Calculated properties

Si: silicon with 2 C, 1 Ge and 1 H added, and 1 Si removed, in charge state −1, structure d65a36 by PBEsol → relative energy (starting structure = 0) -1.46 eV